Simulation summary

Formula & Space group & System & Theory & Remark & Result \\
\hline
Cu6In2SnSb & Pmm2 & - & MGGAC & - & calculated energy band gap 0.00 eV \\
Cu₇Fe & Fm-3m, no. 225 & - & MACE-MPA-0 (machine-learned potential) & not the ground state & ΔH_f 0.11 eV per atom \\
CaCdMn₈As₄ & P2/m, no. 10 & - & PBEsol+DMFT & - & largest lasting magnetic moment of any d shell in the paramagnetic regime 3.671 μ_B; maximum short-time (τ = 0) d-shell moment 3.791 μ_B \\
Ca₃NiMnO₆ & R-3c, no. 167 & -1.2% biaxial strain in the (11-20) plane & HSE06 hybrid DFT & not the ground state & 589 nm reflectivity 12.15 %; n(589 nm) 2.071; extinction coefficient at 589 nm 0.000; n(193 nm) 2.150; extinction coefficient at 193 nm 0.816 \\
GaAl₆NAs₆ & Cm, no. 8 & +2.4% uniaxial strain along [100] & GFN1-xTB (tight binding) & - & energy relative to the unstrained structure 1.817 meV/atom; axial stress under uniaxial loading (tensile positive) 1.257 GPa \\
C₂H₁₂Ga₂N₂ & P2₁/c, no. 14 & at 2 GPa & DFT-LDA & - & calculated minimum vertical band gap 4.435 eV \\
α-AgGaO2 & R-3m & - & PET-OMat-S (machine-learned potential) & - & C44 15.91 GPa; Poisson's ratio (Voigt–Reuss–Hill average) 0.344 \\
C₁₂H₂₄N₂Se₂ & P-1, no. 2 & - & DSH & - & calculated energy band gap 4.12 eV \\
TlGaSSe & P3m1, no. 156 & - & HSE06+D3 & - & calculated energy band gap 0.92 eV \\
Ba₇Y₃S₂ & Cmmm, no. 65 & - & MACE-MPA-0 (machine-learned potential) & - & ΔH_f -0.38 eV per atom \\
ZrW₂S₈ & P-3m1, no. 164 & - & HSEsol & - & calculated energy band gap 1.21 eV \\
TaFe2Al & P4/mmm & - & PET-OMat-S (machine-learned potential) & - & cell volume per atom 13.0 A^3/atom \\
Mn₃FeCo₄ & I4/mmm, no. 139 & - & DFT (PBEsol) & doubtful & calculated density 9.085 g/cc; avg. NN distance r_NN 2.441 Å; a 3.482 Å; unit-cell edge length c 13.76 Å; ⟨d⟩ from the Mn site to its 12 NNs 2.454 Å \\
Ta5Os & Cmmm & - & RPA@r2SCAN & - & ΔH_f -0.19 eV per atom \\
CsUAuTe3 & Cmcm & - & DFT (PBEsol) & - & calculated density 7.761 g/cc; avg. NN distance r_NN 2.953 Å; a 4.319 Å; cell length b 16.91 Å; unit-cell edge length c 11.14 Å; mean first-shell distance ⟨R⟩ for the Te site 2.917 Å \\
SiAsS3 & C2/m & - & vdW-DF-cx & - & cell volume per atom 22.2 A^3/atom \\
ScYAl₂O₆ & P-3m1, no. 164 & - & r2SCAN meta-GGA & - & cell volume per atom 11.1 A^3/atom \\
Ti2NbWC3 & Cm & - & PET-OMat-S (machine-learned potential) & - & lowest optical-branch frequency at the BZ center (negative for an imaginary mode) 156.1 cm-1 \\
Y₂Os₂CGe₂ & C2/m, no. 12 & - & DFT (PBEsol) & - & ΔH_f -0.63 eV per atom \\
CS₂ & R-3c, no. 167 & at 1 GPa & HSE06+D3 & - & cell volume per atom 25.4 A^3/atom \\
FeCoPtPd & Pmmm, no. 47 & - & MACE-MPA-0 (machine-learned potential) & without LO-TO splitting & ω_max(Γ) 200 cm-1 \\
K2BaIrO5 & Immm & at 8 GPa & CHGNet 0.3.0 (machine-learned potential) & - & cell volume per atom 15.1 A^3/atom \\
La3Cd4 & Immm & - & r2SCAN meta-GGA & - & calculated density 7.197 g/cc; avg. NN distance r_NN 3.132 Å; a 3.616 Å; cell length b 5.061 Å; unit-cell edge length c 21.84 Å; mean first-shell distance ⟨R⟩ for the Cd site 2.972 Å \\
Nb₂MoO₈ & C2/m, no. 12 & - & WC & - & calculated energy band gap 0.00 eV \\